Computed values

compound, symmetry, system, functional, median speed (heat carriers along the best direction) [km/s], median lifetime (heat carriers along the best direction) [ps]
Na2O4Te, "Pbcn, #60", at 300 K, r²SCAN, 1.9, 1.0